- barium orthoarsenate (R-3m, No. 166): Boltzmann equation in r²SCAN off-diagonal share of the lattice thermal conductivity at room temperature from r2SCAN Boltzmann transport 19.00 %, anisotropy factor κ_lat(max)/κ_lat(min) at room temperature from the BTE with the r2SCAN meta-GGA 1.23, κ_lat along the lowest-conductivity axis (T = 300 K, BTE, r²SCAN) 1.34 W m-1 K-1, ⟨Γ/ω⟩ (phonon BTE, r2SCAN, 300 K) 4.20 %, Tr(κL)/3 at room temperature from DFT (r2SCAN) and the Boltzmann transport equation 1.44 W m-1 K-1